Formula; Case; Method; Remark; Shortest Cl–Ir bond length to the surface [angstrom]; Maximum Cl–Ir bond distance to the substrate [angstrom]; Height h above the top non-H atom of the adsorbate-free slab [angstrom]
bare (111)-oriented iridium surface; Cl atom (bonded to 3 Ir of the surface) of reacted SiCl4 (split into Cl3Si (on Ir) and Cl (on Ir)), θ = 0.98 nm⁻²; r²SCAN+rVV10; other products may be lower; 2.48; 2.49; 1.9